## m-zirconia, technetium on the zirconium site, charge +1, spin 1, about C1 symmetry, nucleus: Zr with 7 O at 2.04 to 2.28 Å, 3.43 Å from the atom with the most spin
HSE results
remark: not checked against measurements
quadrupole coupling eQVzz/h of ⁹¹Zr: -23.9 MHz
field-gradient asymmetry η: 0.20